Simulation summary

| Compound | Case | Theory | Remark | Result |
|---|---|---|---|---|
| surface reaction SiH(CH3)3_ads → SiH(CH3)2_ads + CH3_ads over Ru(0001) | - | harmonic transition-state theory on rev-vdW-DF2 | this method missed its lab check on barriers; it probably has a faster way to split | log10(k_f/s⁻¹) at 200 °C 3.3; log10(k_f/s⁻¹) at 300 °C 4.5; log10(k_f/s⁻¹) at 400 °C 5.3; log10 of the reverse rate constant in s⁻¹ at 300 °C, per site at unit coverages -10.9; log₁₀ of the surface reaction probability per collision from the gas phase at 300 °C -7.4 |
| SiH3F(a) → SiH2F(a) + H(a) on CoSi(100)-Co/Si | - | harmonic transition-state theory on RPBE//rev-vdW-DF2 | it probably has a faster way to split | log10(k_f/s⁻¹) at 200 °C 11.2; log10(k_f/s⁻¹) at 300 °C 11.5; log10(k_f/s⁻¹) at 400 °C 11.7; log10 of the reverse rate constant in s⁻¹ at 300 °C, per site at unit coverages 9.8; log₁₀ of the surface reaction probability per collision from the gas phase at 300 °C -0.1 |
| the reaction cyclo[CH2CH2CH2CHCH2CH2CHCH]* → cod* + H* on Si-terminated PtSi(011) (axes b < a < c) | cod: 1,5-cyclooctadiene | harmonic transition-state theory on RPBE//rev-vdW-DF2 | - | log10(k_f/s⁻¹) at 200 °C -4.8; log10(k_f/s⁻¹) at 300 °C -1.6; log10(k_f/s⁻¹) at 400 °C 0.6; log10 of the reverse rate constant in s⁻¹ at 300 °C, per site at unit coverages -7.2 |
| AlCl3(a) → AlCl2(a) + Cl(a) on the Al-terminated (100) face of RuAl | - | harmonic transition-state theory on RPBE//rev-vdW-DF2 | no saddle was found on the path | log10(k_f/s⁻¹) at 200 °C 8.5; log10(k_f/s⁻¹) at 300 °C 9.5; log10(k_f/s⁻¹) at 400 °C 10.2; log10 of the reverse rate constant in s⁻¹ at 300 °C, per site at unit coverages 11.3; log₁₀ of the surface reaction probability per collision from the gas phase at 300 °C 0.0 |
| the reaction CH3Cl* → CH3* + Cl* on Mo(110) | - | harmonic transition-state theory on r2SCAN+rVV10//rev-vdW-DF2 | the same calculation in rev-vdW-DF2 missed its lab check on barriers | log10(k_f/s⁻¹) at 200 °C 12.2; log10(k_f/s⁻¹) at 300 °C 12.4; log10(k_f/s⁻¹) at 400 °C 12.6; log10 of the reverse rate constant in s⁻¹ at 300 °C, per site at unit coverages -11.1; log₁₀ of the surface reaction probability per collision from the gas phase at 300 °C 0.0 |
| the reaction Rh(C2H4)2(Cp)* → Rh(cyclo[CCHCHCHCH])(C2H4)2* + H* on Rh(111) precovered with 5.1 H per nm² | 1.57 nm² cell | harmonic transition-state theory on RPBE//rev-vdW-DF2 | may be too fast, as any rise to the separated fragments isn't counted; the reactant is unbound in this method, so this means little | log10(k_f/s⁻¹) at 200 °C 9.2; log10(k_f/s⁻¹) at 300 °C 9.9; log10(k_f/s⁻¹) at 400 °C 10.5 |
| C2H4(a) → CH2CH(a) + H(a) on the Si-terminated (111) face of NiSi2 | - | harmonic transition-state theory on rev-vdW-DF2 | this method missed its lab check on barriers | log10(k_f/s⁻¹) at 200 °C -0.3; log10(k_f/s⁻¹) at 300 °C 2.0; log10(k_f/s⁻¹) at 400 °C 3.6; log10 of the reverse rate constant in s⁻¹ at 300 °C, per site at unit coverages 3.9; log₁₀ of the surface reaction probability per collision from the gas phase at 300 °C -5.5 |
| the reaction CH3C(C)CH* → CH3C(C)C* + H* on Ir(111) | - | harmonic transition-state theory on r2SCAN+rVV10//rev-vdW-DF2 | the same calculation in rev-vdW-DF2 missed its lab check on barriers | log10(k_f/s⁻¹) at 200 °C 5.5; log10(k_f/s⁻¹) at 300 °C 6.9; log10(k_f/s⁻¹) at 400 °C 7.8; log10 of the reverse rate constant in s⁻¹ at 300 °C, per site at unit coverages 8.4 |
| AlH2I(a) → AlHI(a) + H(a) on the Al-terminated (001) face of θ-CuAl2 | - | harmonic transition-state theory on rev-vdW-DF2 | this method missed its lab check on barriers | log10(k_f/s⁻¹) at 200 °C 8.6; log10(k_f/s⁻¹) at 300 °C 9.4; log10(k_f/s⁻¹) at 400 °C 10.0; log10 of the reverse rate constant in s⁻¹ at 300 °C, per site at unit coverages 10.3; log₁₀ of the surface reaction probability per collision from the gas phase at 300 °C 0.0 |
| the reaction CHNH2* → NH2* + CH* on W(110) | - | harmonic transition-state theory on optB88-vdW//rev-vdW-DF2 | the same calculation in rev-vdW-DF2 missed its lab check on barriers | log10(k_f/s⁻¹) at 200 °C 9.2; log10(k_f/s⁻¹) at 300 °C 9.9; log10(k_f/s⁻¹) at 400 °C 10.5; log10 of the reverse rate constant in s⁻¹ at 300 °C, per site at unit coverages -4.5 |
| the reaction Al(N(CH3)2)(EtCp)* → Al(EtCp)* + N(CH3)2* on Al/Co-terminated CoAl(110) | - | harmonic transition-state theory on RPBE//rev-vdW-DF2 | - | log10(k_f/s⁻¹) at 200 °C 6.3; log10(k_f/s⁻¹) at 300 °C 7.5; log10(k_f/s⁻¹) at 400 °C 8.4; log10 of the reverse rate constant in s⁻¹ at 300 °C, per site at unit coverages 5.1 |
| CH3C(CH)NC(CH3)NC(CH2)CH2* + O* -> CH3C(C)NC(CH3)NC(CH2)CH2* + OH* on Cu (111) | - | harmonic transition-state theory on RPBE//rev-vdW-DF2 | - | log10 of the forward rate constant in s⁻¹ at 200 °C, per site at unit coverages -1.4; log10 of the forward rate constant in s⁻¹ at 300 °C, per site at unit coverages 1.2; log10 of the forward rate constant in s⁻¹ at 400 °C, per site at unit coverages 3.0; log10 of the reverse rate constant in s⁻¹ at 300 °C, per site at unit coverages 6.2 |
| SiFN(CH3)2* → N(CH3)2* + SiF* on Si-terminated Mo3Si(110) | - | harmonic transition-state theory on RPBE//rev-vdW-DF2 | - | log10(k_f/s⁻¹) at 200 °C 7.1; log10(k_f/s⁻¹) at 300 °C 8.3; log10(k_f/s⁻¹) at 400 °C 9.2; log10 of the reverse rate constant in s⁻¹ at 300 °C, per site at unit coverages 10.6 |
| carbon-depositing step CH2C* → CH2* + C* on mixed aluminum/iridium-terminated IrAl(110) | - | harmonic transition-state theory on rev-vdW-DF2 | this method missed its lab check on barriers | log10(k_f/s⁻¹) at 200 °C -8.6; log10(k_f/s⁻¹) at 300 °C -4.9; log10(k_f/s⁻¹) at 400 °C -2.3; log10 of the reverse rate constant in s⁻¹ at 300 °C, per site at unit coverages 4.5 |
| dissociation step CNH2(ad) → NH2(ad) + C(ad) on C49-TiSi2(021) with silicon termination (unit cell with a < c < b) | - | harmonic transition-state theory on rev-vdW-DF2 | this method missed its lab check on barriers | log10(k_f/s⁻¹) at 200 °C 8.6; log10(k_f/s⁻¹) at 300 °C 9.5; log10(k_f/s⁻¹) at 400 °C 10.1; log10 of the reverse rate constant in s⁻¹ at 300 °C, per site at unit coverages -4.6 |
| Al(CH3CH(CH2)CH3)2Br → Al(CH3CH(CH2)CH3)2 + Br (all species adsorbed, Al3Ta(110), Al termination) | - | harmonic transition-state theory on RPBE//rev-vdW-DF2 | - | log10(k_f/s⁻¹) at 200 °C 11.7; log10(k_f/s⁻¹) at 300 °C 11.9; log10(k_f/s⁻¹) at 400 °C 12.0; log10 of the reverse rate constant in s⁻¹ at 300 °C, per site at unit coverages 11.7; log₁₀ of the surface reaction probability per collision from the gas phase at 300 °C -5.9 |